With HSE06+SOC, we obtain for the Ge/Al0.1875Ga0.8125As heterojunction, strained to GaAs (110) (remark: this method failed a lab check: barrier for electrons) a barrier height for electrons going from Ge to Al0.1875Ga0.8125As of 0.100 eV.

Calculations on the In0.375Ga0.625As0.8125Sb0.1875/AlAs0.5Sb0.5 heterojunction, strained to InP (001) with HSE06+SOC yield a barrier height for electrons going from In0.375Ga0.625As0.8125Sb0.1875 to AlAs0.5Sb0.5 of 0.804 eV, a barrier height for holes going from In0.375Ga0.625As0.8125Sb0.1875 to AlAs0.5Sb0.5 of 0.257 eV, a computed bandgap of In0.375Ga0.625As0.8125Sb0.1875 of 0.505 eV and a computed bandgap of AlAs0.5Sb0.5 of 1.57 eV.

With HSE06+SOC, we obtain for the GaAs0.875Sb0.125/In0.9375Ga0.0625P heterojunction, strained to GaAs (001) a barrier height for electrons going from GaAs0.875Sb0.125 to In0.9375Ga0.0625P of -0.114 eV, a barrier height for holes going from GaAs0.875Sb0.125 to In0.9375Ga0.0625P of 0.511 eV, a computed bandgap of GaAs0.875Sb0.125 of 1.06 eV and a computed bandgap of In0.9375Ga0.0625P of 1.45 eV.

Calculations on In0.25Ga0.75As/In0.5Al0.4375Ga0.0625P on GaAs(001) with HSE06+SOC yield a barrier height for electrons going from In0.25Ga0.75As to In0.5Al0.4375Ga0.0625P of 0.422 eV, a barrier height for holes going from In0.25Ga0.75As to In0.5Al0.4375Ga0.0625P of 0.825 eV, a computed bandgap of In0.25Ga0.75As of 0.950 eV and a computed bandgap of In0.5Al0.4375Ga0.0625P of 2.20 eV.

With HSE06+SOC, we obtain for the In0.375Ga0.625As0.8125P0.1875/In0.4375Al0.5625P heterojunction, strained to GaAs (001) a barrier height for electrons going from In0.375Ga0.625As0.8125P0.1875 to In0.4375Al0.5625P of 0.302 eV, a barrier height for holes going from In0.375Ga0.625As0.8125P0.1875 to In0.4375Al0.5625P of 0.836 eV, a computed bandgap of In0.375Ga0.625As0.8125P0.1875 of 1.04 eV and a computed bandgap of In0.4375Al0.5625P of 2.18 eV.

With HSE06+SOC, we obtain for the CdSe/Cd0.25Mg0.75Se heterojunction, strained to Zn0.125Cd0.875Se (001) a barrier height for electrons going from CdSe to Cd0.25Mg0.75Se of 0.907 eV, a barrier height for holes going from CdSe to Cd0.25Mg0.75Se of 0.517 eV, a computed bandgap of CdSe of 1.37 eV and a computed bandgap of Cd0.25Mg0.75Se of 2.80 eV.

Calculations on the In0.125Ga0.875As0.625Sb0.375/Al0.5Ga0.5As0.375Sb0.625 heterojunction, strained to InP (001) with HSE06+SOC yield a barrier height for electrons going from In0.125Ga0.875As0.625Sb0.375 to Al0.5Ga0.5As0.375Sb0.625 of 0.687 eV, a barrier height for holes going from In0.125Ga0.875As0.625Sb0.375 to Al0.5Ga0.5As0.375Sb0.625 of 0.0600 eV, a computed bandgap of In0.125Ga0.875As0.625Sb0.375 of 0.596 eV and a computed bandgap of Al0.5Ga0.5As0.375Sb0.625 of 1.34 eV.

Calculations on the Al0.0625Ga0.9375As/AlAs heterojunction, strained to GaAs (001) with HSE06+SOC yield a barrier height for electrons going from Al0.0625Ga0.9375As to AlAs of 0.0482 eV, a barrier height for holes going from Al0.0625Ga0.9375As to AlAs of 0.550 eV, a computed bandgap of Al0.0625Ga0.9375As of 1.37 eV and a computed bandgap of AlAs of 1.97 eV.

Calculations on the Zn0.3125Cd0.6875Se/Zn0.25Mg0.75Se heterojunction, strained to InP (001) with HSE06+SOC yield a barrier height for electrons going from Zn0.3125Cd0.6875Se to Zn0.25Mg0.75Se of 0.883 eV, a barrier height for holes going from Zn0.3125Cd0.6875Se to Zn0.25Mg0.75Se of 0.669 eV, a computed bandgap of Zn0.3125Cd0.6875Se of 1.56 eV and a computed bandgap of Zn0.25Mg0.75Se of 3.11 eV.

With HSE06+SOC, we obtain for the Ge0.9375Sn0.0625/Si0.53125Ge0.46875 heterojunction, strained to Si0.53125Ge0.46875 (001) a barrier height for electrons going from Ge0.9375Sn0.0625 to Si0.53125Ge0.46875 of -0.187 eV, a barrier height for holes going from Ge0.9375Sn0.0625 to Si0.53125Ge0.46875 of 0.688 eV, a computed bandgap of Ge0.9375Sn0.0625 of 0.474 eV and a computed bandgap of Si0.53125Ge0.46875 of 0.975 eV.

With HSE06+SOC, we obtain for In0.4375Ga0.5625As/In0.75Ga0.25As0.1875P0.8125 on In0.25Ga0.75As(001) a barrier height for electrons going from In0.4375Ga0.5625As to In0.75Ga0.25As0.1875P0.8125 of 0.231 eV, a barrier height for holes going from In0.4375Ga0.5625As to In0.75Ga0.25As0.1875P0.8125 of 0.365 eV, a computed bandgap of In0.4375Ga0.5625As of 0.747 eV and a computed bandgap of In0.75Ga0.25As0.1875P0.8125 of 1.34 eV.

Calculations on In0.8125Ga0.1875As/Al0.8125Ga0.1875As0.5625Sb0.4375 on InP(001) with HSE06+SOC yield a barrier height for electrons going from In0.8125Ga0.1875As to Al0.8125Ga0.1875As0.5625Sb0.4375 of 1.02 eV, a barrier height for holes going from In0.8125Ga0.1875As to Al0.8125Ga0.1875As0.5625Sb0.4375 of 0.104 eV, a computed bandgap of In0.8125Ga0.1875As of 0.421 eV and a computed bandgap of Al0.8125Ga0.1875As0.5625Sb0.4375 of 1.55 eV.

With HSE06+SOC, we obtain for Zn0.125Cd0.875Se/Zn0.3125Cd0.6875Se on Zn0.25Cd0.75Se(001) a barrier height for electrons going from Zn0.125Cd0.875Se to Zn0.3125Cd0.6875Se of 0.109 eV, a barrier height for holes going from Zn0.125Cd0.875Se to Zn0.3125Cd0.6875Se of 0.0102 eV, a computed bandgap of Zn0.125Cd0.875Se of 1.44 eV and a computed bandgap of Zn0.3125Cd0.6875Se of 1.56 eV.

With a dielectric-dependent hybrid+SOC, we obtain for the KTa0.5Sb0.5O3/PbHf0.5Ti0.5O3 heterojunction, strained to La0.5Y0.5ScO3 (001) (remark: this method failed a lab check: barrier for electrons) a barrier height for electrons going from KTa0.5Sb0.5O3 to PbHf0.5Ti0.5O3 of -0.248 eV.

Calculations on the GaSb/In0.1875Al0.8125As0.6875Sb0.3125 heterojunction, strained to GaSb (001) with HSE06+SOC yield a barrier height for electrons going from GaSb to In0.1875Al0.8125As0.6875Sb0.3125 of 0.161 eV, a barrier height for holes going from GaSb to In0.1875Al0.8125As0.6875Sb0.3125 of 0.566 eV, a computed bandgap of GaSb of 0.589 eV and a computed bandgap of In0.1875Al0.8125As0.6875Sb0.3125 of 1.32 eV.

Calculations on the ZnS0.3125Te0.6875/Zn0.9375Mg0.0625Se heterojunction, strained to GaAs (001) with HSE06+SOC yield a barrier height for electrons going from ZnS0.3125Te0.6875 to Zn0.9375Mg0.0625Se of -0.282 eV, a barrier height for holes going from ZnS0.3125Te0.6875 to Zn0.9375Mg0.0625Se of 0.968 eV, a computed bandgap of ZnS0.3125Te0.6875 of 1.68 eV and a computed bandgap of Zn0.9375Mg0.0625Se of 2.37 eV.

With HSE06+SOC, we obtain for In0.9375Ga0.0625As/AlAs0.125Sb0.875 on GaSb(001) a barrier height for electrons going from In0.9375Ga0.0625As to AlAs0.125Sb0.875 of 1.38 eV, a barrier height for holes going from In0.9375Ga0.0625As to AlAs0.125Sb0.875 of -0.112 eV, a computed bandgap of In0.9375Ga0.0625As of 0.241 eV and a computed bandgap of AlAs0.125Sb0.875 of 1.51 eV.

Calculations on Si0.9375Ge0.0625/Si0.34375Ge0.65625 on Si0.625Ge0.375(001) with HSE06+SOC yield a barrier height for electrons going from Si0.9375Ge0.0625 to Si0.34375Ge0.65625 of 0.426 eV, a barrier height for holes going from Si0.9375Ge0.0625 to Si0.34375Ge0.65625 of -0.467 eV, a computed bandgap of Si0.9375Ge0.0625 of 0.892 eV and a computed bandgap of Si0.34375Ge0.65625 of 0.851 eV.

Calculations on the Cd0.25Zn0.75O/ZnO heterojunction, strained to ZnO (0001) with HSE06+SOC yield a barrier height for electrons going from Cd0.25Zn0.75O to ZnO of 0.550 eV, a computed bandgap of Cd0.25Zn0.75O of 1.86 eV and a computed bandgap of ZnO of 2.47 eV.

Calculations on the Ge0.9375Sn0.0625/Si0.59375Ge0.40625 heterojunction, strained to Si0.25Ge0.75 (001) with HSE06+SOC yield a barrier height for electrons going from Ge0.9375Sn0.0625 to Si0.59375Ge0.40625 of -0.337 eV, a barrier height for holes going from Ge0.9375Sn0.0625 to Si0.59375Ge0.40625 of 0.589 eV, a computed bandgap of Ge0.9375Sn0.0625 of 0.521 eV and a computed bandgap of Si0.59375Ge0.40625 of 0.772 eV.

With HSE06+SOC, we obtain for the In0.5625Ga0.4375As0.875P0.125/In0.9375Ga0.0625P heterojunction, strained to InP (001) a barrier height for electrons going from In0.5625Ga0.4375As0.875P0.125 to In0.9375Ga0.0625P of 0.272 eV, a barrier height for holes going from In0.5625Ga0.4375As0.875P0.125 to In0.9375Ga0.0625P of 0.386 eV, a computed bandgap of In0.5625Ga0.4375As0.875P0.125 of 0.707 eV and a computed bandgap of In0.9375Ga0.0625P of 1.36 eV.

Calculations on the In0.5625Al0.0625Ga0.375As/InP heterojunction, strained to InP (001) with HSE06+SOC yield a barrier height for electrons going from In0.5625Al0.0625Ga0.375As to InP of 0.272 eV, a barrier height for holes going from In0.5625Al0.0625Ga0.375As to InP of 0.421 eV, a computed bandgap of In0.5625Al0.0625Ga0.375As of 0.691 eV and a computed bandgap of InP of 1.38 eV.

With HSE06+SOC, we obtain for the In0.3125Ga0.6875As0.1875Sb0.8125/In0.5625Al0.4375As heterojunction, strained to GaSb (001) a barrier height for electrons going from In0.3125Ga0.6875As0.1875Sb0.8125 to In0.5625Al0.4375As of -0.0656 eV, a barrier height for holes going from In0.3125Ga0.6875As0.1875Sb0.8125 to In0.5625Al0.4375As of 0.661 eV, a computed bandgap of In0.3125Ga0.6875As0.1875Sb0.8125 of 0.292 eV and a computed bandgap of In0.5625Al0.4375As of 0.887 eV.

With HSE06+SOC, we obtain for the Hg0.3125Zn0.375Cd0.3125S0.375Se0.5Te0.125/Hg0.125Zn0.5Cd0.375Se heterojunction, strained to InP (001) a barrier height for electrons going from Hg0.3125Zn0.375Cd0.3125S0.375Se0.5Te0.125 to Hg0.125Zn0.5Cd0.375Se of 0.260 eV, a barrier height for holes going from Hg0.3125Zn0.375Cd0.3125S0.375Se0.5Te0.125 to Hg0.125Zn0.5Cd0.375Se of 0.194 eV, a computed bandgap of Hg0.3125Zn0.375Cd0.3125S0.375Se0.5Te0.125 of 1.03 eV and a computed bandgap of Hg0.125Zn0.5Cd0.375Se of 1.49 eV.

With HSE06+SOC, we obtain for the GaAs0.8125P0.1875/In0.5Al0.5P heterojunction, strained to GaAs (001) a barrier height for electrons going from GaAs0.8125P0.1875 to In0.5Al0.5P of 0.0448 eV, a barrier height for holes going from GaAs0.8125P0.1875 to In0.5Al0.5P of 0.695 eV, a computed bandgap of GaAs0.8125P0.1875 of 1.46 eV and a computed bandgap of In0.5Al0.5P of 2.20 eV.

With HSE06+SOC, we obtain for the Zn0.5625Cd0.4375Te/MgTe heterojunction, strained to Zn0.625Cd0.375Te (001) a barrier height for electrons going from Zn0.5625Cd0.4375Te to MgTe of 0.717 eV, a barrier height for holes going from Zn0.5625Cd0.4375Te to MgTe of 0.716 eV, a computed bandgap of Zn0.5625Cd0.4375Te of 1.59 eV and a computed bandgap of MgTe of 3.02 eV.

Calculations on the In0.625Ga0.375Sb/In0.5625Al0.375Ga0.0625Sb heterojunction, strained to In0.25Al0.75Sb (001) with HSE06+SOC yield a barrier height for electrons going from In0.625Ga0.375Sb to In0.5625Al0.375Ga0.0625Sb of 0.458 eV, a barrier height for holes going from In0.625Ga0.375Sb to In0.5625Al0.375Ga0.0625Sb of 0.175 eV, a computed bandgap of In0.625Ga0.375Sb of 0.177 eV and a computed bandgap of In0.5625Al0.375Ga0.0625Sb of 0.810 eV.

With HSE06+SOC, we obtain for the CdTe/MgTe heterojunction, strained to CdTe (001) a barrier height for electrons going from CdTe to MgTe of 1.01 eV, a barrier height for holes going from CdTe to MgTe of 0.661 eV, a computed bandgap of CdTe of 1.27 eV and a computed bandgap of MgTe of 2.93 eV.

With HSE06+SOC, we obtain for the InAs0.75P0.25/In0.375Al0.625As heterojunction, strained to InAs0.25P0.75 (001) a barrier height for electrons going from InAs0.75P0.25 to In0.375Al0.625As of 0.723 eV, a barrier height for holes going from InAs0.75P0.25 to In0.375Al0.625As of 0.222 eV, a computed bandgap of InAs0.75P0.25 of 0.564 eV and a computed bandgap of In0.375Al0.625As of 1.51 eV.

With HSE06+SOC, we obtain for the InAs/In0.1875Al0.8125Sb heterojunction, strained to AlAs0.25Sb0.75 (001) a barrier height for electrons going from InAs to In0.1875Al0.8125Sb of 1.28 eV, a barrier height for holes going from InAs to In0.1875Al0.8125Sb of -0.393 eV, a computed bandgap of InAs of 0.307 eV and a computed bandgap of In0.1875Al0.8125Sb of 1.20 eV.

Calculations on Zn0.4375Cd0.5625Se/ZnSe0.25Te0.75 on InP(001) with HSE06+SOC yield a barrier height for electrons going from Zn0.4375Cd0.5625Se to ZnSe0.25Te0.75 of 0.956 eV, a barrier height for holes going from Zn0.4375Cd0.5625Se to ZnSe0.25Te0.75 of -0.777 eV, a computed bandgap of Zn0.4375Cd0.5625Se of 1.68 eV and a computed bandgap of ZnSe0.25Te0.75 of 1.86 eV.

Calculations on Si0.96875Ge0.03125/Si on Si0.71875Ge0.28125(110) with HSE06+SOC yield a barrier height for electrons going from Si0.96875Ge0.03125 to Si of -0.0171 eV, a barrier height for holes going from Si0.96875Ge0.03125 to Si of 0.0136 eV, a computed bandgap of Si0.96875Ge0.03125 of 1.05 eV and a computed bandgap of Si of 1.04 eV.